First-principles data

| Formula | Method | Remark | log10 of the rate constant for desorption in s⁻¹ at 200 °C | log10 of the rate constant for desorption in s⁻¹ at 300 °C | log10 of the rate constant for desorption in s⁻¹ at 400 °C |
|---|---|---|---|---|---|
| AlH2(N(CH3)2) on Mo(110) | detailed balance with unit sticking on optB88-vdW//rev-vdW-DF2 | the same calculation in rev-vdW-DF2 missed its lab check on binding energies | -14.1 | -8.5 | -4.6 |